| Crystal | Symmetry | System | Theory | Result |
|---|---|---|---|---|
| Ti6PtAl2 | P-62m, hexagonal | constrained to the Hf6PtAl2 lattice | r2SCAN | average nearest-neighbour interatomic distance 2.811 Å; average distance from the Ti site to the atoms in its nearest-neighbour shell 3.119 Å |
| In5AlP4Sb2 | P3m1, trigonal | constrained to the In5AlAs4Sb2 lattice | r2SCAN | average nearest-neighbour interatomic distance 2.620 Å; avg. NN distance at the P site (4 neighbors) 2.624 Å |
| NbCo2Pt | P4/mmm, tetragonal | constrained to the VCo2Pt lattice | r2SCAN | average nearest-neighbour interatomic distance 2.597 Å; avg. NN distance at the Nb site (12 neighbors) 2.600 Å |
| Cs2PdO2 | Immm, orthorhombic | constrained to the Rb2PdO2 lattice | PBEsol | average nearest-neighbour interatomic distance 2.392 Å; avg. NN distance at the Cs site (17 neighbors) 3.269 Å |
| La3Ni4Ga2 | C2/m | +1.6% biaxial strain in the (100) plane, other dimensions held | r2SCAN | average nearest-neighbour interatomic distance 2.624 Å; smallest first-neighbour distance of nickel 2.451 Å; distance from nickel to the furthest atom in its first coordination sphere 3.250 Å |
| HfTi2Cr2N5 | R3m, rhombohedral | ε_biax = -3.6% in the (10-10) plane, all other strains zero | r2SCAN | average nearest-neighbour interatomic distance 2.049 Å; smallest first-neighbour distance of chromium 2.010 Å; distance from chromium to the furthest atom in its first coordination sphere 2.094 Å |
| Ni8AgAu3 | P-6m2, hexagonal | constrained to the Ni8AgIn3 lattice | PBEsol | average nearest-neighbour interatomic distance 2.480 Å; avg. NN distance at the Au site (11 neighbors) 2.637 Å |
| CsLuCdSe3 | Cmcm | on the lattice of CsLuCdTe3 | r2SCAN | average nearest-neighbour interatomic distance 2.912 Å; average distance from the Se site to the atoms in its nearest-neighbour shell 2.859 Å |